Computed values

We ran r2SCAN on HSE06 geometries on the Si_{Ga}–C_{O} complex in monoclinic Ga2O3 (charge 0, spin 1/2, on the Ga site with 4 O at a mean 1.84 Å and the O site with 3 Ga at a mean 1.87 Å, about C1 symmetry, nucleus: Ga with 1 C at 1.94 Å and 5 O at 1.98 to 2.20 Å, 1.94 Å from the atom with the most spin) and found that its ⁶⁹Ga nuclear quadrupole coupling eQV_zz/h is -51.1 MHz and its local spin population from Voronoi analysis is -0.001 electrons.

When Fe on Ga's site next to O on N's site in wurtzite GaN in P63mc (charge +1, spin 5/2, about Cs symmetry, nucleus: Ga with 4 N at 1.94 to 1.95 Å, 3.2 Å from the atom with the most spin, mean of 2 alike) is calculated with DD-PBE0 on HSE06 geometries, the ⁶⁹Ga nuclear quadrupole coupling eQV_zz/h is -4.39 MHz and the local spin population from Voronoi analysis is 0.012 electrons.

We ran r2SCAN on HSE06 geometries on the Ga_{Si}–As_{Si} complex in alpha-quartz SiO2 in P3221, No. 154 (charge +1, spin 1/2, about C1 symmetry, nucleus: Ga with 4 O at 1.75 to 1.94 Å, part of the defect, 1.94 Å from the atom with the most spin) (remark: HSE06, which gave the structure, may spread the hole too far; the sign means little, as η is near 1) and found that its ⁶⁹Ga nuclear quadrupole coupling eQV_zz/h is -44.7 MHz.

When B on Al's site next to Ga on Al's site in wurtzite AlN in P63mc (charge +1, spin 1/2, about C1 symmetry, nucleus: Ga with 4 N at 1.93 to 2.04 Å, part of the defect, 3.74 Å from the atom with the most spin) is calculated with r2SCAN on HSE06 geometries, the ⁶⁹Ga nuclear quadrupole coupling eQV_zz/h is 16.0 MHz and the local spin population from Voronoi analysis is 0.000 electrons.

We ran r2SCAN on HSE06 geometries on the F_{i}–Ga_{In} complex in bixbyite In2O3 in Ia-3, No. 206 (charge 0, spin 1/2, on the In site with 6 O at a mean 2.18 Å, about C1 symmetry, nucleus: Ga with 6 O at 1.93 to 2.12 Å, part of the defect, 1.95 Å from the atom with the most spin) and found that its ⁶⁹Ga nuclear quadrupole coupling eQV_zz/h is -20.8 MHz and its local spin population from Voronoi analysis is -0.009 electrons.

We ran PBEsol on HSE06 geometries on the Mg_{Zn}–Li_{Zn} complex in Ga1 In1 O4 Zn1 in P2/m, No. 10 (Ga and Zn ordered in rows, charge +1, spin 1, about Cs symmetry, nucleus: Ga with 4 O at 1.84 to 1.87 Å, 2.67 Å from the atom with the most spin, mean of 2 alike) and found that its ⁶⁹Ga nuclear quadrupole coupling eQV_zz/h is 10.6 MHz and its local spin population from Voronoi analysis is -0.002 electrons.

We ran DD-PBE0 on HSE06 geometries on the Ta_{Hf}–Ga_{Hf} complex in ordered Hf0.5Zr0.5O2 in Pc, No. 7 (polar orthorhombic phase, Hf and Zr in alternate (001) planes, charge +1, spin 1/2, about C1 symmetry, nucleus: Ga with 6 O at 1.97 to 2.05 Å, part of the defect, 2.02 Å from the atom with the most spin) (remark: a lower, rearranged state exists) and found that its ⁶⁹Ga nuclear quadrupole coupling eQV_zz/h is 12.9 MHz and its local spin population from Voronoi analysis is -0.009 electrons.